DFT results

Task: estimate the r2SCAN+U result for As1 Mn1 O4 (space group Pnc2).
Answer: effective mass of electrons 3.80 m_0

Task: estimate the r2SCAN+rVV10 result for Ac2 K3 La1 S6 (space group C2/m).
Answer: effective mass of electrons 0.64 m_0

Task: estimate the r2SCAN+rVV10 result for K2LaPmTe4 (space group P2/m).
Answer: effective mass of electrons 0.57 m_0

Task: estimate the r2SCAN+rVV10 result for Se5 Si2 Sr2 (space group P21/c).
Answer: effective mass of electrons 1.20 m_0